First-principles data

| crystal | space group | method | result |
|---|---|---|---|
| TaIn₃S₄ | I4̄3m | HSE06 | volume 28 Å³/atom |
| (100)-oriented MoNaO₃ surface | Im3̄ | r²SCAN | surface energy 1.1 J/m2 |